{"formula": "trigonal Te", "sg": "#152", "xc": "HSE", "electronic permittivity": 26.0, "refractive index": 5.10, "birefringence": 1.278, "reflectance below the gap": 0.452, "electronic polarisability [Å³ per formula unit]": 7.30, "measured": "electronic permittivity = 38 (along c, 298 K), refractive index = 4.8 (trigonal, polycrystal, extrapolated to infinite wavelength), size of the birefringence = 1.45 (single crystal)"}
{"formula": "monoclinic LaMnO4", "sg": "#14", "case": "evaluated at temperature T = 600 K", "xc": "r2SCAN+U", "lattice thermal conductivity [W/(m K)]": 1.3, "isotopically pure lattice thermal conductivity [W/(m K)]": 1.3, "lattice thermal conductivity in 100 nm grains [W/(m K)]": 1.3, "lattice thermal diffusivity [mm²/s]": 0.48, "isochoric heat capacity [MJ/(m³ K)]": 2.78, "heat capacity weighted anharmonic linewidth percent of frequency": 6.7}
{"formula": "orthorhombic ordered In0.5Al0.5N", "sg": "#26", "xc": "r²SCAN", "remark": "signs depend on the cell's orientation", "second-harmonic coefficient (d31) [pm/V]": -4.20, "second-harmonic coefficient (d32) [pm/V]": 2.52, "second-harmonic coefficient (d33) [pm/V]": -2.19}
{"formula": "orthorhombic BiZnInS4", "sg": "#74", "xc": "r2SCAN with spin–orbit coupling", "remark": "The undoped crystal's own electrons and holes change the coefficient by 10 μV/K or more up to 10¹⁹ per cm³ at 900 K, and the second set's often at heavier doping and lower temperature too. Those values hang on the gap, and on giving electrons and holes the same relaxation time. r2SCAN usually makes a gap too narrow. HSE06 gives these bands a gap of 1.20 eV", "undoped Seebeck coefficient (a, 600 K) [μV/K]": -462, "undoped Seebeck coefficient (a, 900 K) [μV/K]": -326, "undoped Seebeck coefficient (b, 600 K) [μV/K]": -281, "undoped Seebeck coefficient (b, 900 K) [μV/K]": -180, "undoped Seebeck coefficient (c, 600 K) [μV/K]": -355, "undoped Seebeck coefficient (c, 900 K) [μV/K]": -264}
{"formula": "monoclinic LaY3O6", "sg": "#5", "xc": "r²SCAN", "static dielectric constant": 14.1}
{"formula": "orthorhombic K3Zn(NO3)Cl4", "sg": "#62", "xc": "r²SCAN", "rms displacement along one axis at 0 K (K) [Å]": 0.070, "rms displacement along one axis at 0 K (Zn) [Å]": 0.054, "rms displacement along one axis at 0 K (N) [Å]": 0.062, "rms displacement along one axis at 0 K (Cl) [Å]": 0.072, "rms displacement along one axis at 0 K (O) [Å]": 0.079}
{"formula": "monoclinic CuNbO3", "sg": "#12", "case": "valence-band holes", "xc": "r2SCAN with spin–orbit coupling", "remark": "The undoped crystal's own electrons and holes change the coefficient by 10 μV/K or more up to 10¹⁹ per cm³ at 900 K, and the second set's often at heavier doping and lower temperature too. Those values, of which some even have their sign reversed, hang on the gap, and on giving electrons and holes the same relaxation time. r2SCAN usually makes a gap too narrow. HSE06 gives these bands a gap of 2.19 eV; The holes are so heavy that they may hop rather than move in bands, which the calculation assumes", "Seebeck coefficient at 300 K (doping 1e+18 per cm³) [μV/K]": 808, "Seebeck coefficient at 300 K (doping 1e+19 per cm³) [μV/K]": 610, "Seebeck coefficient at 300 K (doping 1e+20 per cm³) [μV/K]": 411, "Seebeck coefficient at 300 K (doping 1e+21 per cm³) [μV/K]": 212}
{"formula": "monoclinic CuPSe4", "sg": "#15", "xc": "r2SCAN+rVV10 and r2SCAN", "hole Frohlich coupling": 0.686, "hole polaron binding [meV]": 16, "mean longitudinal polar phonon [meV]": 22}
{"formula": "chalcopyrite LiInSe2", "sg": "I-42d", "case": "at 300 K", "xc": "r2SCAN+rVV10", "frequency below which heat is carried (50%) [cm-1]": 32, "frequency below which heat is carried (90%) [cm-1]": 71}
{"formula": "tetragonal Sr2MnHfO6", "sg": "#87", "xc": "r2SCAN+U", "remark": "without LO-TO splitting", "highest zone-center phonon [cm⁻¹]": 823}
{"formula": "trigonal Ge3TeSe2", "sg": "#156", "xc": "r2SCAN+rVV10", "formation energy [eV per atom]": -0.13}
{"formula": "triclinic BiInTa2O8", "sg": "#2", "case": "valence-band holes", "xc": "HSE06 with spin–orbit coupling", "remark": "The holes are so heavy that they may hop rather than move in bands, which the calculation assumes", "highest power factor over relaxation time (300 K) [×10¹⁰ W/(m K² s)]": 9.1, "highest power factor over relaxation time (600 K) [×10¹⁰ W/(m K² s)]": 10, "highest power factor over relaxation time (900 K) [×10¹⁰ W/(m K² s)]": 10}
{"formula": "zinc blende GaAs", "case": "evaluated at temperature T = 600 K", "xc": "r²SCAN", "cubic forces at classical thermal displacements percent of harmonic": 23, "four phonon percent of heat carrying phonons scattering": 18, "tunnelling percent of conductivity": 1}
{"formula": "monoclinic ordered K1.5Na0.5WO4", "sg": "#15", "case": "electrons as charge carriers", "xc": "r2SCAN with spin–orbit coupling", "remark": "The electrons are so heavy that they may hop rather than move in bands, which the calculation assumes", "highest power factor over relaxation time (300 K) [×10¹⁰ W/(m K² s)]": 4.9, "highest power factor over relaxation time (600 K) [×10¹⁰ W/(m K² s)]": 4.6, "highest power factor over relaxation time (900 K) [×10¹⁰ W/(m K² s)]": 5.6}
{"formula": "MgB2C2", "sg": "Cmce", "case": "holes", "xc": "r2SCAN with spin–orbit coupling", "remark": "The undoped crystal's own electrons and holes change the coefficient by 10 μV/K or more up to 10¹⁸ per cm³ at 900 K, and the second set's often at heavier doping and lower temperature too. Those values hang on the gap, and on giving electrons and holes the same relaxation time. r2SCAN usually makes a gap too narrow. HSE06 gives these bands a gap of 1.85 eV", "Seebeck coefficient at 300 K (doping 1e+18 per cm³) [μV/K]": 582, "Seebeck coefficient at 300 K (doping 1e+19 per cm³) [μV/K]": 386, "Seebeck coefficient at 300 K (doping 1e+20 per cm³) [μV/K]": 202, "Seebeck coefficient at 300 K (doping 1e+21 per cm³) [μV/K]": 73}
{"formula": "tetragonal Cu2CrSe4", "sg": "#121", "xc": "r2SCAN+rVV10 and r2SCAN", "largest shear thickness coupling k2 [%]": 0.7, "largest clamped film e31f [C/m²]": 0.11, "largest harvesting figure [GPa]": 0.12}
{"formula": "tetragonal CaSn2S3", "sg": "#139", "case": "electrons as charge carriers", "xc": "HSE06 with spin–orbit coupling", "Seebeck coefficient at 900 K (doping 1e+18 per cm³) [μV/K]": 20, "Seebeck coefficient at 900 K (doping 1e+19 per cm³) [μV/K]": -261, "Seebeck coefficient at 900 K (doping 1e+20 per cm³) [μV/K]": -186, "Seebeck coefficient at 900 K (doping 1e+21 per cm³) [μV/K]": -73}
{"formula": "cubic Dy3InC", "sg": "#221", "case": "electrons as charge carriers", "xc": "HSE", "Seebeck coefficient at 300 K (doping 1e+18 per cm³) [μV/K]": -31, "Seebeck coefficient at 300 K (doping 1e+19 per cm³) [μV/K]": -32, "Seebeck coefficient at 300 K (doping 1e+20 per cm³) [μV/K]": -41, "Seebeck coefficient at 300 K (doping 1e+21 per cm³) [μV/K]": -29}
{"formula": "SbTe", "sg": "P-3m1", "xc": "HSE06 with spin–orbit coupling", "undoped carriers of each sign (300 K) [per cm³]": 1.3e+19, "undoped carriers of each sign (600 K) [per cm³]": 2.8e+19, "undoped carriers of each sign (900 K) [per cm³]": 5.1e+19}
{"formula": "orthorhombic SrCaCdP2", "sg": "#36", "case": "evaluated at temperature T = 600 K", "xc": "r2SCAN+rVV10", "median free path (heat carriers) [nm]": 23, "median speed (heat carriers) [km/s]": 2.6, "median lifetime (heat carriers) [ps]": 7.2}
{"formula": "tavorite LiFe(SO4)F", "sg": "#2", "xc": "r2SCAN+U", "rms displacement along one axis at 298 K (Li) [Å]": 0.143, "rms displacement along one axis at 298 K (Fe) [Å]": 0.100, "rms displacement along one axis at 298 K (S) [Å]": 0.096, "rms displacement along one axis at 298 K (O) [Å]": 0.125, "rms displacement along one axis at 298 K (F) [Å]": 0.118}
{"formula": "cubic Y4C3", "sg": "#220", "case": "evaluated at temperature T = 300 K", "xc": "r²SCAN", "median free path (heat carriers) [nm]": 5.8, "median speed (heat carriers) [km/s]": 2.3, "median lifetime (heat carriers) [ps]": 2.6}
{"formula": "orthorhombic In3PS3", "sg": "#31", "xc": "r2SCAN+rVV10 and r2SCAN", "strongest infrared line [cm-1]": 298, "strongest infrared line's intensity [km/mol]": 414, "total infrared intensity [km/mol]": 2295, "highest polar longitudinal frequency [cm-1]": 381}
{"formula": "2H-MoTe2", "case": "Mo 3d core level, reference: molybdenum, in space group 229", "xc": "r²SCAN", "binding energy from the valence band top [eV]": 227.66, "binding energy shift [eV]": -0.24, "initial state part of the shift [eV]": -0.20, "screening part of the shift [eV]": -0.04}